{"formula": "WVS4", "sg": "P-6m2", "case": "P_S (next to 3 W), 25% P doping", "xc": "TPSS", "remark": "doubtful: the run may have ended in a false, metastable or unconverged electronic or spin state", "electronic DOS in a window of about ±0.4 eV centered on the Fermi energy [states/eV per atom]": 0.732, "net magnetic moment of the simulation cell (spin only) [μB]": 0.003, "largest local magnetic moment (spin contribution) [μB]": 0.001}
{"formula": "SiO2", "sg": "P1", "xc": "DFT-PBE", "calculated width of the largest electronic gap close to EF [eV]": 5.639, "calculated HOMO-LUMO energy gap ΔEHL [eV]": 5.639, "experiment": "SiO2 (phase not stated): band gap 8.8 eV (approximate value)"}
{"formula": "GeSi3O8", "sg": "Cmmm", "case": "neutral He interstitial, 24-atom cell, from the pure elements", "xc": "DFT (LDA)", "remark": "doubtful: it includes the strain energy of another functional's geometry", "formation enthalpy [eV]": 2.7}
{"formula": "tantalum mononitride (TaN)", "sg": "P6_3/mmc", "case": "(10-10) surface plane, thickness t = 7.6 Å", "xc": "DFT-PBE", "mean NN distance [Å]": 2.177, "slab thickness between the outermost nuclei [Å]": 6.303, "shortest nearest-neighbor distance [Å]": 2.124}
{"formula": "brucite MgH2O2", "case": "ultrathin sheet, thickness 1 layer", "xc": "r2SCAN+D3(BJ)", "distance between the outermost atomic planes [Å]": 3.981, "lattice parameter a [Å]": 3.115}
{"formula": "Ta4Nb4C5P3", "sg": "Cm", "xc": "PET-OMat-S (machine-learned potential)", "formation energy from the elements [eV atom⁻¹]": -0.3}
{"formula": "zinc-blende cadmium selenide", "case": "(110) surface plane, thickness t = 10.9 Å", "xc": "HSE06@PBE", "calculated direct gap Eg,dir [eV]": 1.951, "experiment": "bulk CdSe (zincblende, F-43m): band gap 1.7 eV (300 K)"}
{"formula": "AlGa2PAs2", "sg": "P1", "xc": "DFT-PBE", "atomic volume [Å^3/atom]": 23}
{"formula": "ordered W0.5Mo0.5S1.5Se0.5", "sg": "Cm", "case": "ultrathin sheet, layer count 2", "xc": "hybrid DFT (HSE06)", "calculated Eg [eV]": 1.7}
{"formula": "ordered In0.5Ga0.5S", "sg": "P-3m1", "case": "ultrathin sheet, thickness 1 layer", "xc": "r2SCAN+D3(BJ)", "electron effective mass [m0]": 0.23}
{"formula": "VWN2", "sg": "Imm2", "case": "(100) surface, 8.5 Å film", "xc": "SevenNet-0 (machine-learned potential)", "surface energy per unit area [J/m^2]": 1.8}
{"formula": "ordered AlP0.5As0.25Sb0.25", "sg": "R3m", "case": "(11-20) surface plane, thickness t = 4.0 Å", "xc": "HSEsol", "calculated Eg [eV]": 2.6}